Calculated properties

Compound; Space group; Theory; Unit cell dimension a [angstrom]
cubic PbCl2 (lead dichloride); Fm-3m, cubic; r2SCAN+rVV10; 6.961